{"compound": "HfSSe", "system": "2D slab", "method": "RPBE", "remark": "doubtful", "ionization potential (IP) [eV]": 5.79}
{"compound": "Bi₂InSbSe₆", "system": "2D slab", "method": "PBEsol", "remark": "doubtful", "ionization potential (IP) [eV]": 5.83}
{"compound": "WTeSe", "system": "2D slab, fixed WTeS cell", "method": "HSE06", "ionization potential (IP) [eV]": 5.06}
{"compound": "Bi₅SbSe₉", "system": "2D slab", "method": "r2SCAN+D4", "ionization potential (IP) [eV]": 6.06}